formula; symmetry; expt.; theory; result
Ce₂Mn₃Cu₉As₇; P-6, No. 174; -; r2SCAN+DMFT at 600 K with a fixed double counting and no 4f levels on trivalent Ce, paramagnetic; "charge gap of the paramagnetic DMFT solution 0.0 eV; instantaneous local moment from dynamical mean-field theory 3.99 Bohr magnetons; local magnetic moment at long times in dynamical mean-field theory 3.90 Bohr magnetons"
GaCr₅Se₈; C2/m, No. 12; -; r²SCAN; theoretical band gap 0.37 eV
SrInF₅; C2/c, No. 15; -; HSE; theoretical smallest direct gap 6.85 eV
Zn₂OS; I-42d, No. 122; ZnO0.5S0.5 (alloy): band gap = 2.6 eV (films by pulsed laser deposition and ALD); HSE; theoretical band gap 2.56 eV